First-principles data

reaction [Zn(H<sub>2</sub>O)<sub>6</sub>]²⁺ + C<sub>2</sub>H<sub>6</sub>O<sub>7</sub>P<sub>2</sub>²⁻ ⇌ [Zn(C<sub>2</sub>H<sub>6</sub>O<sub>7</sub>P<sub>2</sub>)(H<sub>2</sub>O)<sub>4</sub>] + 2 H<sub>2</sub>O in aqueous solution, ligand, in any protonation state: 1-hydroxyethane-1,1-diphosphonate by ωB97M-V/C-PCM//B3LYP-D4 with no outer waters (remark: the same calculation in ωB97M-V/SMD missed its lab check) -> log10 of the association constant at 25 °C 22.0
C<sub>5</sub>H<sub>7</sub>O<sub>2</sub>⁻ binding to [Ti(H<sub>2</sub>O)<sub>6</sub>]³⁺ in water to give [Ti(C<sub>5</sub>H<sub>7</sub>O<sub>2</sub>)(H<sub>2</sub>O)<sub>4</sub>]²⁺ with release of 2 H<sub>2</sub>O, ligand, in any protonation state: acetylacetonate by r2SCAN-D4/SMD//B3LYP-D4 with no outer waters (remark: the same calculation in ωB97M-V/SMD missed its lab check; the method's mean absolute error on like measurements is 10.1 log units) -> log10 of the association constant at 25 °C 28.2
the aqueous equilibrium [Cr(CH3N5)(OH)(H2O)4]²⁺ + CH2N5⁻ ⇌ [Cr(CH3N5)2(OH)2(H2O)2]⁺ + H2O, ligand, in any protonation state: 5-aminotetrazolate by ωB97M-V/SMD//B3LYP-D4 with no outer waters (remark: this method missed its lab check; the method's mean absolute error on like measurements is 9.3 log units) -> log10 of the association constant at 25 °C 9.0, Δ<sub>r</sub>G° at 25 °C -51.2 kJ mol⁻¹
reaction [Cr(C<sub>2</sub>O<sub>4</sub>)(H<sub>2</sub>O)<sub>4</sub>]⁺ + C<sub>2</sub>O<sub>4</sub>²⁻ ⇌ [Cr(C<sub>2</sub>O<sub>4</sub>)<sub>2</sub>(H<sub>2</sub>O)<sub>2</sub>]⁻ + 2 H<sub>2</sub>O in aqueous solution, ligand, in any protonation state: oxalate by r2SCAN-D4/SMD//B3LYP-D4 with 12 explicit outer waters (remark: the same calculation in ωB97M-V/SMD missed its lab check; the method's mean absolute error on like measurements is 2.9 log units) -> log10 of the association constant at 25 °C 11.5
reaction [V(H<sub>2</sub>O)<sub>6</sub>]³⁺ + C<sub>2</sub>H<sub>6</sub>O<sub>7</sub>P<sub>2</sub>²⁻ ⇌ [V(C<sub>2</sub>H<sub>6</sub>O<sub>7</sub>P<sub>2</sub>)(H<sub>2</sub>O)<sub>4</sub>]⁺ + 2 H<sub>2</sub>O in aqueous solution, ligand, in any protonation state: 1-hydroxyethane-1,1-diphosphonate by r2SCAN-D4/SMD//B3LYP-D4 with 12 explicit outer waters (remark: the same calculation in ωB97M-V/SMD missed its lab check; the method's mean absolute error on like measurements is 2.9 log units) -> log10 of the association constant at 25 °C 8.5
the aqueous equilibrium [Co(C3H4N2)2(H2O)4]²⁺ + C3H4N2 ⇌ [Co(C3H4N2)3(H2O)3]²⁺ + H2O, ligand, in any protonation state: imidazole by PBE0-D3(BJ)/SMD//B3LYP-D4 with 12 explicit outer waters (remark: the same calculation in ωB97M-V/SMD missed its lab check; the method's mean absolute error on like measurements is 3.3 log units) -> log10 of the association constant at 25 °C 3.5
the aqueous equilibrium [Cd(C6H4O2)(H2O)3] + C6H4O2²⁻ ⇌ [Cd(C6H4O2)2(H2O)2]²⁻ + H2O, ligand, in any protonation state: catecholate by ωB97M-V/SMD//B3LYP-D4 with no outer waters (remark: this method missed its lab check; the method's mean absolute error on like measurements is 9.3 log units) -> log10 of the association constant at 25 °C 13.4, Δ<sub>r</sub>G° at 25 °C -76.3 kJ mol⁻¹
aqueous equilibrium [Ag(H2O)4]⁺ + C10H12N2O8⁴⁻ ⇌ [Ag(C10H12N2O8)(H2O)]³⁻ + 3 H2O, ligand, in any protonation state: ethylenediaminetetraacetate by PBE0-D3(BJ)/SMD//B3LYP-D4 with 12 explicit outer waters (remark: the same calculation in ωB97M-V/SMD missed its lab check; the method's mean absolute error on like measurements is 3.3 log units) -> log10 of the association constant at 25 °C 17.0